DFT results

We ran DFT (r2SCAN) on vacancy-mediated migration of Ga in gold dialuminide (Fm-3m, no. 225) (replacing aluminum, with an aluminum-site vacancy as its partner) (remark: this method missed its lab check) and found that its extrinsic diffusion activation energy (fixed vacancy concentration) is 1.03 eV.
When Mo substituting for Co at the coincidence interface of Si-terminated CoSi2(111) with N-terminated WC-type TaN(0001) (one solute atom per 0.86 nm², matched at 7:12 surface cells, rotated by 10.9°, TaN strained by -2.2% and -2.2%) is calculated with DFT (r2SCAN) (remark: not checked against measurements; an idealized interface, with no sites tried inside the TaN; a lower structure may exist; the clean interface may be only metastable), the segregation energy from its most stable form, off the lattice sites beside an empty Co site, in bulk CoSi2 (negative if bound) (most stable site) is -2.20 eV.
When the reaction Na-O + H2 → Na-H + H-O of one molecule with one Na-O bond in amorphous Na2Si2O5 network (at one 2.34 Å bond picked for a low transition state and for a low product, with the attacked Na bonded to 4 O, and the leaving O to 1 Si and 3 Na at angles of 101°, 104° and 135° to the bond) is calculated with r²SCAN on r²SCAN+rVV10 geometries (remark: not checked against measurements; a learned potential made the glass; the search is unsure in glasses with a metal), the ΔE(free molecule + empty glass → pre-reaction complex) is -0.05 eV.
We ran RPBE on W at an Al site of the [001] Σ5 (310) symmetric tilt grain boundary in θ-CuAl2 (Γ = 1/0.91 atoms/nm²) (remark: not checked against measurements) and found that its Rice-Wang ΔW_sep per solute, most favorable free-surface site on either side of the fracture (< 0 embrittling) is 0.25 eV.
We ran detailed balance with unit sticking on optB88-vdW//rev-vdW-DF2 on SiCl3F on the mixed cobalt/silicon-terminated CoSi2 (110) surface (remark: the same calculation in rev-vdW-DF2 missed its lab check on binding energies) and found that its log10 k_des (s⁻¹) at 200 °C is 11.2, its log10 k_des (s⁻¹) at 300 °C is 12.0 and its log10 k_des (s⁻¹) at 400 °C is 12.4.
When Au on Ge's site in cristobalite-like GeSe2 (I-42d) is calculated with r²SCAN+rVV10 with HSE06 band edges, the E_ZPL (electron capture, initial charge 0) is 1.68 eV, the Franck-Condon shift d_FC for capture of an electron by a center of charge 0 is 0.17 eV, the average phonon energy ⟨ħω⟩ for electron trapping at a defect of charge 0 is 23 meV, the S (Huang–Rhys, lower bound) for e⁻ capture at q = 0 is 7.4, the classical NMP barrier (e⁻ capture, initial charge state 0) is 3.40 eV and the free-to-bound emission linewidth at 300 K (electron capture in charge state 0) is 0.23 eV.
We ran r²SCAN ΔSCF on a Ga atom (neighbours O at 1.82, 1.87, 2.04 and 2.12 Å; H at 1.69 Å; nearest metal Zn at 2.72 Å; 1.67 Å from the defect) at an O vacancy holding one H (charge +1; as H on metal; the missing O was bonded to 2 In and 1 Ga; nearest metals Ga at 1.7 Å, In at 2.2 Å, In at 2.3 Å, Ga at 3.0 Å and Zn at 3.1 Å) in low-density non-crystalline InGaZnO4 (mass density 4.75 g/cm³) (remark: not checked against measurements; a learned potential made the glass; without the cell's charged background, about 0.2 eV higher per unit of positive charge) and found that its Ga 2p binding energy relative to the average for gallium in the defect-free film is -0.10 eV.
We ran r²SCAN-D4//ωB97X-D3(BJ) on gaseous IrCp(vtms)(CO) (name: carbonyl(cyclopentadienyl)(vinyltrimethylsilane)iridium) (remark: not checked against measurements; the ion is at best metastable; a dipole-bound anion wouldn't show in this basis) and found that its adiabatic electron affinity (EA_a) is 0.26 eV.
We ran DFT (r2SCAN) on Sn migration by the vacancy mechanism in RhAl (Pm-3m) (starting from Sn on Rh's site and a vacancy of Rh, whose lowest pair has Sn moved to Al's site) (remark: not checked against measurements; may not be converged with the cell's size; the host rearranges differently round the pair and the lone vacancy) and found that its impurity–vacancy binding energy (positive if attractive) is 0.63 eV.
We ran r²SCAN molecular dynamics on one impact of a neutral 50 eV Ar atom on Si(100)-(2×1), with one H on each dimer atom (incident at 55° from the normal, on a line that passes 1.07 Å from H 1.4 Å above the top and 1.85 Å from Si at the top, slab at 0 K, depths below the host's highest atom, negative above it) (remark: one trajectory, not a mean) and found that its distance from the projectile to the nearest atom at 184.9 fs is 3.05 angstrom.
When a Mn-for-Ga substitution neighboring a Sc-for-Ga substitution in wurtzite gallium mononitride (q = +1, S = 3/2, approximate Cs symmetry) is calculated with PBEsol on HSE06 geometries, the net spin magnetization summed over all Ga sites is 0.14 electrons, the net spin magnetization summed over all Mn sites is 2.66 electrons, the net spin magnetization summed over all N sites is 0.19 electrons and the net spin magnetization summed over all Sc sites is 0.02 electrons.
We ran RPBE on rescaled r²SCAN geometries on a free-standing 0.65 nm thick (0001) film of Os (P63/mmc) (3 atomic layers, with 7.7 Cl atoms/nm² adsorbed in an ordered layer on the top face, 300 K, current along [11-20]) (remark: not checked against measurements; the adsorbed atoms are so close that they probably repel and overlap) and found that its ballistic conductance normalised to width is 9.39 G₀/nm, its area-specific ballistic conductance G_bal/A is 1.11 ×10¹⁵ S/m², its per-area ballistic conductance ratio (G/A)/(G/A)_bulk is 0.952, its σ/σ_bulk in the constant relaxation time approximation with τ = τ_bulk is 0.753 and its G_bal/G_bal,clean along the same crystal direction is 0.757.